Simulation summary

When the first intermediate in the aqueous cleavage of the Y-O bond of YCl2(H2O)-OY(OH)2(H2O) (a cluster model of Y2O3) by HF2⁻ (3 further explicit waters, etchant at 1 mol/L, a path on which the metal first binds the new group; at this point: with the bond whole and a new group other than water on the metal) is calculated with B3LYP-D4/C-PCM, the Y-O bond distance (bond to the leaving group) is 2.270 Å, the internuclear separation R(Y–F) of the new bond is 2.123 Å and the angle between the newly bound group and the leaving group at the reaction center is 100 °.
We ran B3LYP-D4/C-PCM on the third transition state in the aqueous cleavage of the Y-O bond of Y(OH)2(H2O)-OSi(OH)3 (a cluster model of a silicate of Y) by HF2⁻ (3 further explicit waters, etchant at 1 mol/L, a path on which the metal first binds the new group; at this point: 2 H transfers) and found that its Y-O bond distance (bond to the leaving group) is 2.440 Å and its imaginary frequency (absolute value) is 878 cm⁻¹.